Calculated properties

[r2SCAN] BaYCuO3 (P21/m): formation energy = -2.66 eV per atom
[r2SCAN] orthorhombic Mg₃RuO₅ (Pmma, #51): formation energy = -2.33 eV per atom
[r²SCAN+U] orthorhombic MnTcO₃ (Pnma, #62): formation energy = -1.87 eV per atom
[r²SCAN+U] orthorhombic InVO₃ (Ibca, #73): formation energy = -2.19 eV per atom
[r2SCAN] tetragonal TaFe₃ (P4/mmm, #123): formation energy = 0.00 eV per atom
[r2SCAN] triclinic YRuVO₆ (P1̄, #2): formation energy = -2.46 eV per atom
[r2SCAN] triclinic BaMo₂O₆ (P1̄, #2): formation energy = -2.48 eV per atom
[r2SCAN] cubic CoNi₇ (Fm3̄m, #225): formation energy = 0.00 eV per atom
[r²SCAN+rVV10] monoclinic SnIr₂O₆ (C2/m, #12), NM calculation: formation energy = -1.15 eV per atom
[r2SCAN] orthorhombic TiIn₂C (Cmcm, #63): formation energy = -0.33 eV per atom
[r²SCAN+U] monoclinic Ni₂InAlO₅ (C2/m, #12): formation energy = -1.99 eV per atom
[r²SCAN+U] monoclinic CaFeScO₄ (P2₁/c, #14): formation energy = -2.97 eV per atom
[r²SCAN+rVV10] orthorhombic GaO (Pnnm, #58): formation energy = -1.76 eV per atom
[r²SCAN+rVV10] monoclinic Bi₂PdHfSe₆ (P2₁/m, #11): formation energy = -0.70 eV per atom
[r2SCAN] cubic RhOCl (F4̄3m, #216): formation energy = -0.79 eV per atom
[r2SCAN] MnCo2Al8 (Cmmm): formation energy = -0.17 eV per atom
[r²SCAN+rVV10] Rb5K4Pt2C4I5 (C2/m): formation energy = -0.88 eV per atom
[r2SCAN] hexagonal ScCo₂BeB₂ (P6/mmm, #191): formation energy = -0.35 eV per atom
[r2SCAN] monoclinic CaCr₆Sn (P2₁/m, #11): formation energy = 0.04 eV per atom
[r²SCAN+rVV10] hexagonal Pt₂CrO₇ (P6₃mc, #186): formation energy = -0.87 eV per atom
[r²SCAN+U+rVV10] triclinic NiIrCl₅ (P1̄, #2): formation energy = -0.71 eV per atom
[r2SCAN] tetragonal Y₂BeSi₂ (P4/mbm, #127): formation energy = -0.56 eV per atom
[r2SCAN] monoclinic ordered In₀.₂₅Al₀.₇₅N (P2₁, #4): formation energy = -1.23 eV per atom
[r2SCAN] orthorhombic SrSnNbN₃ (Pbcn, #60): formation energy = -0.89 eV per atom
[LAK] cubic Sr₄SiP₄ (P4̄3n, #218): formation energy = -1.18 eV per atom
[r2SCAN] orthorhombic Y₄Fe₃CoB₄ (Pmm2, #25): formation energy = -0.13 eV per atom
[r²SCAN+rVV10] triclinic In₅BiSe (P1, #1): formation energy = -0.15 eV per atom
[r²SCAN+U] In2CrO3 (P21/c): formation energy = -1.73 eV per atom
[r2SCAN] orthorhombic Au₄ZrO₄ (Immm, #71): formation energy = -1.10 eV per atom
[r²SCAN+U] triclinic BiWO₄ (P1̄, #2): formation energy = -1.82 eV per atom
[r2SCAN] monoclinic Sr₃La₂As₄ (P2₁/c, #14): formation energy = -1.53 eV per atom
[r²SCAN+rVV10] AlHTe (P21/c): formation energy = -0.32 eV per atom